Simulation summary

- dissociative electron attachment to gas-phase CoF₂(OH) yielding CoF(OH)⁻ + F: r2SCAN-D4//ωB97X-D3(BJ) (remark: not checked against measurements) thermochemical threshold energy at 0 K 2.02 eV
- gas-phase dissociative ionization e⁻ + InH2(NHMe) → InH(NHMe)⁺ + H + 2 e⁻: CCSD(T)//ωB97X-D3(BJ) (remark: not checked against measurements) thermochemical threshold energy at 0 K 9.62 eV